Simulation summary

Crystal & System & Theory & Remark & Result \\
\hline
an O vacancy with added H near the interface of amorphous ZrO2 on amorphous SiO2 & 0.3 Å into the amorphous ZrO2 from interface 1 & HISS & one site in one model; a lower structure may be missing; the passivant doesn't stay bonded at the defect; includes a wider rearrangement of the stack; not checked against measurements & E$_{bind}$ of H (isolated-atom reference, positive = stable against loss of the atom), same charge +2 with and without the atom 0.78 eV; hydrogen binding energy (positive when bound, relative to the free atom) for E$_{F}$ at the top of the valence band of amorphous ZrO$_{2}$ 6.01 eV; binding energy of H relative to a free H atom (positive if bound), Fermi level at midgap of amorphous ZrO$_{2}$ 3.08 eV \\
F on N's site with added H near the interface of Al2O3 on GaN(0001) & d = 4.7 Å into GaN, interface 1: Ga-polar GaN(0001)/Al$_{2}$O$_{3}$ & r2SCAN & one site in one model; not checked against measurements & E$_{bind}$ of H (isolated-atom reference, positive = stable against loss of the atom), same charge +1 with and without the atom 2.75 eV; E$_{b}$ vs. free H atom (E$_{F}$ = E$_{v}$ + E$_{g}$/2 in GaN, > 0 if bound) 1.77 eV; hydrogen binding energy referenced to the isolated atom in the n-type limit (Fermi energy at the CBM of GaN, positive if favorable) 2.23 eV \\
Zn on Ga's site with added H near the interface of Al2O3 on cation-terminated In0.5Ga0.5As(001) & 3.4 Å into the In0.5Ga0.5As from interface 1, the upper cation-terminated (001) face of In0.5Ga0.5As against Al2O3 & HSE06 & one site in one model; not checked against measurements & E$_{bind}$(H) (relative to the isolated atom, ε$_{F}$ at the VBM of In$_{0.5}$Ga$_{0.5}$As, positive if exothermic) 2.35 eV; E$_{b}$ vs. free H atom (E$_{F}$ = E$_{v}$ + E$_{g}$/2 in In$_{0.5}$Ga$_{0.5}$As, > 0 if bound) 2.09 eV; hydrogen binding energy referenced to the isolated atom in the n-type limit (Fermi energy at the CBM of In$_{0.5}$Ga$_{0.5}$As, positive if favorable) 1.83 eV \\
an O vacancy with added H near the interface of monoclinic HfO2(001) on amorphous SiO2 & 0.2 Å into the monoclinic HfO2 from interface 1 & HSE06 & one site in one model; the defect moves or rebonds away from this site; the passivant doesn't stay bonded at the defect; includes a wider rearrangement of the stack; its depth differs with its charge; not checked against measurements & E$_{bind}$ of H (isolated-atom reference, positive = stable against loss of the atom), same charge +2 with and without the atom 0.42 eV; binding energy (positive if bound) relative to a free H atom (Fermi level at the VBM of monoclinic HfO2) 5.10 eV; binding energy (positive if bound) relative to a free H atom (Fermi level at mid-gap of monoclinic HfO2) 2.26 eV \\
N dangling bond + H, backed by two Si, near the interface of Si$_{3}$N$_{4}$ on polar Al$_{0.25}$Ga$_{0.75}$N faces & 5.4 Å into a-Si$_{3}$N$_{4}$ from interface 1, where Si$_{3}$N$_{4}$ meets the metal-polar (0001) face of Al$_{0.25}$Ga$_{0.75}$N & HISS & one site in one model; a lower structure may be missing; not checked against measurements & E$_{b}$ vs. free H atom (E$_{F}$ = E$_{v}$ + E$_{g}$/2 in Al$_{0.25}$Ga$_{0.75}$N, > 0 if bound) 4.89 eV; hydrogen binding energy referenced to the isolated atom in the n-type limit (Fermi energy at the CBM of Al$_{0.25}$Ga$_{0.75}$N, positive if favorable) 2.68 eV \\
missing O atom with added H near the Al$_{2}$O$_{3}$-on-As-terminated-GaAs(001) interface & 1.8 Å inside the amorphous Al$_{2}$O$_{3}$ layer from interface 1, the top As-terminated (001) GaAs face & HISS & one site in one model; not checked against measurements & E$_{bind}$ of H (isolated-atom reference, positive = stable against loss of the atom), same charge -1 with and without the atom 3.23 eV; E$_{bind}$(H) (relative to the isolated atom, ε$_{F}$ at the VBM of GaAs, positive if exothermic) 2.62 eV; E$_{b}$ vs. free H atom (E$_{F}$ = E$_{v}$ + E$_{g}$/2 in GaAs, > 0 if bound) 2.36 eV; hydrogen binding energy referenced to the isolated atom in the n-type limit (Fermi energy at the CBM of GaAs, positive if favorable) 3.17 eV \\
H-decorated V_O near the interface of SiO$_{2}$ on the polar faces of 4H-polytype SiC & 2.6 Å into the a-SiO$_{2}$ from interface 1, (0001) Si face of 4H-SiC in contact with SiO$_{2}$ & HSE06 & one site in one model; the passivant doesn't stay bonded at the defect; not checked against measurements & E$_{bind}$ of H (isolated-atom reference, positive = stable against loss of the atom), same charge 0 with and without the atom 2.23 eV; energy released on capture of an isolated hydrogen atom from vacuum (E$_{F}$ − E$_{V}$ = 0 in 4H-SiC) 2.38 eV; binding energy relative to an isolated H atom with the Fermi level at midgap of 4H-SiC (positive = bound) 2.23 eV; energy cost of removing the bound H as a free atom with E$_{F}$ at the conduction band edge of 4H-SiC 2.85 eV \\
C on O's site with added H near the interface of amorphous Al2O3 on amorphous InGa3Zn2O8 & 1.0 Å into the amorphous InGa3Zn2O8 from interface 1 & r2SCAN & one site in one model; includes a wider rearrangement of the stack; the passivant doesn't stay bonded at the defect; an unsure charge correction; not checked against measurements & E$_{bind}$ of H (isolated-atom reference, positive = stable against loss of the atom), same charge +3 with and without the atom 2.45 eV \\
oxygen-vacancy–hydrogen complex near the interface of o-Hf$_{0.5}$Zr$_{0.5}$O$_{2}$(100) grown on a-SiO$_{2}$ & 0.3 Å deep in the o-phase Hf$_{0.5}$Zr$_{0.5}$O$_{2}$, relative to interface 2 & HISS & one site in one model; the passivant doesn't stay bonded at the defect; includes a wider rearrangement of the stack; its depth differs with its charge; not checked against measurements & binding energy (positive if bound) relative to a free H atom (Fermi level at the CBM of orthorhombic Hf0.5Zr0.5O2) 0.26 eV \\
N on Si's site with added H near the interface of HfO2 on Si(001) & 8.2 Å into the Si from interface 2, the lower (001) face of Si against HfO2 & HSE06 & one site in one model; not checked against measurements & E$_{bind}$ of H (isolated-atom reference, positive = stable against loss of the atom), same charge +1 with and without the atom 2.26 eV \\
O on N's site with added H near the interface of pseudomorphic Al0.25Ga0.75N on GaN(0001) & d = 4.2 Å into GaN, interface 1: Ga-polar GaN(0001)/Al$_{0.25}$Ga$_{0.75}$N & r2SCAN & one site in one model; not checked against measurements & E$_{bind}$ of H (isolated-atom reference, positive = stable against loss of the atom), same charge +1 with and without the atom -0.55 eV \\
O dangling bond (backed by one Si) with added H near the interface of SiO2 on Si(110) (model 2) & 3.6 angstroms inside the SiO$_{2}$ (amorphous) from interface 2 & HISS & one site in one model; a lower structure may be missing; the same calculation in HSE06 missed its lab check & E$_{b}$ vs. free H atom (E$_{F}$ = E$_{V}$ of Si, positive if bound) 5.50 eV; energy required to remove H as a free atom with E$_{F}$ at the center of the Si bandgap 4.79 eV; E$_{b}$ vs. free H atom (E$_{F}$ = E$_{C}$ of Si, positive if bound) 4.09 eV \\